DFT results

otherwise chlorine-terminated Si(001)-2×1 surface, reaction SiCl4(g) → SiCl3* + Cl* (dissociative adsorption) at the two atoms of one dimer (bare Si and bare Si), cell area 2.36 nm² by r²SCAN+rVV10 (remark: this method missed its lab check on barriers) => E_act (adsorbed reactants → TS) 0.58 eV, saddle-point energy relative to the reactant asymptote 0.09 eV, reverse activation barrier E_a,r 2.20 eV, effective activation barrier E_eff (maximum height of any state above any preceding state) 0.58 eV
α-cristobalite SiO2(101) with 2.4 OSiMe3 and 2.4 OH per nm², etch step (*O)Si(CH3)3 + HI(g) → (*O)SiI(CH3)2 + CH4(g) (HI replacing CH3), 1.63 nm² cell by RPBE//r²SCAN+rVV10 (remark: r2SCAN+rVV10 missed its lab check on barriers) => E(TS) − E(adsorbed state) 1.61 eV, saddle-point energy relative to the separated reactants 1.73 eV, E_TS − E_products(ads) 2.39 eV, max_(i<j) (E_j − E_i) along the reaction path, including desorption 1.73 eV